* hexagonal ordered In0.5Ga0.5Te in P-6m2, #187: r²SCANh computed band gap 0.8 eV
* monoclinic ordered PdGe0.5Si0.5 in P21/m, #11: GGA-PBE energy of formation -0.5 eV per atom